DFT results

rev-vdW-DF2 predicts that the reaction Mo(C6H6)* → Mo(cyclo[CCHCHCHCHCH])* + H* on Mo(111) (remark: this method puts whole depositions too far uphill) has a reaction energy with each species adsorbed separately of -0.16 eV. optB88-vdW//r²SCAN+rVV10 predicts that the reaction SiH2I2 → SiHI2* + H* at a full inhibitor layer of aniline (bound by aniline → C6H6N* + ½ H2; 5.4 per nm²), less one molecule per cell, on bare Cu(111) (1.48 nm² cell) (remark: not checked against measurements) has a reaction energy to the adsorbed products, relative to the separated reactants of 0.00 eV. HSE06 gives hydrogen at an interstitial site in zircon-type ZrSiO$_4$ (most stable configuration of each charge state) (remark: not checked against measurements) a lowest eigenvalue of the elastic dipole tensor in charge state +1, with the Fermi level at the VBM (positive for lattice expansion) of -0.6 eV, an intermediate principal component of the defect elastic dipole in charge state +1, Fermi energy at the valence-band maximum, positive for a defect that expands the host of 2.6 eV and a maximum eigenvalue of the elastic dipole tensor P$_{ij}$ for q = +1 and E$_F$ = E$_{VBM}$ (positive = expansive) of 5.8 eV. r2SCAN gives sulfur incorporated on the oxygen sublattice in ordered Hf$_{0.5}$Zr$_{0.5}$O$_2$ (No. 7) (polar orthorhombic phase, Hf and Zr in alternate (001) planes, charge 0, on the O site with 2 Hf at 2.04 to 2.14 Å and 1 Zr at 2.17 Å, atom: Zr with 6 O at 2.03 to 2.34 Å and 1 S at 2.50 Å, 2.5 Å from the defect) a QTAIM atomic charge of Zr in the ground state of 2.58 e and a defect-induced change in the Bader charge on zirconium of -0.09 e. a collision-limit estimate on ωB97M-V//PBE0-D3(BJ) predicts that the gas-phase reaction BH2(tBu) → BH2 + tBu (remark: not checked against measurements) has an upper-limit estimate of log10(k$_∞$ / s⁻¹) at T = 200 °C of -25.8, an upper-limit estimate of log10(k$_∞$ / s⁻¹) at T = 300 °C of -18.0 and an upper-limit estimate of log10(k$_∞$ / s⁻¹) at T = 400 °C of -12.5. PBEsol ΔSCF on r²SCAN+rVV10 geometries gives an O atom (bonded to Mo, and to 2 W of the surface) of intact adsorbed MoO2Cl2 on clean W(110) surface (adsorbate coverage of 0.88 per nm²) (remark: not checked against measurements; partly dissociated, with a bond stretched by over 18%; at best metastable, as a reacted form is lower) an O 1s binding energy shift relative to O bonded to Mo in gas-phase MoO$_2$Cl$_2$ (work function of the adsorbate-free surface added) of -3.04 eV. HSE06 gives copper incorporated on the silicon sublattice in zinc-blende Si$_{0.5}$Ge$_{0.5}$ (No. 216) (an ordered alloy, charge -2, spin 1/2, about Cs symmetry, nucleus: Cu with 4 Ge at 2.32 to 2.36 Å, part of the defect, 2.36 Å from the atom with the most spin) (remark: transition-metal guests' couplings missed their lab check; much of the isotropic part may be the PAW potential's error; the orbital term is left out, and may be large) a ⁶³Cu A-tensor eigenvalue with the smallest absolute value of 68.0 MHz, a middle-magnitude principal ⁶³Cu HFCC of -69.7 MHz, a principal copper-63 hyperfine component of greatest magnitude of -144 MHz and an A$_{iso}$^core(⁶³Cu) of -28.1 MHz. r²SCAN+rVV10 gives acetylacetone (enol) adsorbed on a free monolayer of MoS2, with one top S in 16 missing (adsorbed without dissociation, 0.72/nm²) a shortest nonbonded C···S distance between adsorbate C and surface S of 3.38 Å. r²SCAN+rVV10//rev-vdW-DF2 gives an adsorbate layer of CH$_3$O on CoSi$_2$(111) with Si termination (in-plane cell area 1.12 nm²) (remark: not checked against measurements; the surface itself rearranges; may be far too high, as forms that rebuild the surface were set aside) a coverage-dependent average formation energy per adsorbate, θ = 11.7 nm⁻², relative to CH$_4$, H$_2$O and H$_2$ in the gas phase of 0.66 eV and a coverage-dependent average formation energy per adsorbate, θ = 12.6 nm⁻², relative to CH$_4$, H$_2$O and H$_2$ in the gas phase of 0.89 eV. HSE06 on r²SCAN+rVV10 geometries gives C_N substitutional defect at the 180° DW on (21$\bar{3}$0) in wz-AlN (charge state -1, one defect per 82 Å² of an IDB* kinked every 2½ cells, wall step displacing the kinks, +2% biaxial strain perpendicular to the polarization) (remark: not checked against measurements) a total barrier to moving the same area of domain wall with no defect present of 0.824 eV. transition-state theory on optB88-vdW//r²SCAN+rVV10 gives the reaction [C6H6N]* + MoCl5 → Cl* + [C6H6N]MoCl4 at a full inhibitor layer of aniline (bound by aniline + OH* → C6H6N* + H2O; 2.7 per nm²), less one molecule per cell, on non-crystalline TiO$_2$ with 4.1 surface OH groups per square nanometer (cell footprint 1.46 nm², gas pressure set to 10 Pa) (remark: not checked against measurements; from a constrained structure, not a true saddle; in the adsorbed product the ligand only bridges to the surface; one patch of a glass that a learned potential made; the products lie above the transition state; with estimated vibrations) a log10 of the rate constant of the reverse reaction in s⁻¹ at 400 °C of 12.2. ωB97M-V//r²SCAN+rVV10 predicts that the reaction O-Hf(NEtMe)3* + AcOH → O-Hf(NEtMe)2(OAc)* + HNEtMe (co-reactant's ligand exchange; following O-H* + Hf(NEtMe)4 → O-Hf(NEtMe)3* + HNEtMe; the grafted Hf is bonded to one O and one OH of the surface) on alpha-cristobalite SiO$_2$ (101) surface, single silanol coverage 4.9 /nm² (A = 1.63 nm² per surface cell) (remark: not checked against measurements) has an energy of adsorption before reaction, with negative values for bound states of -0.85 eV and a best-site reaction energy including product desorption, from separated reactants to separated products (best of the sites found) of -1.24 eV.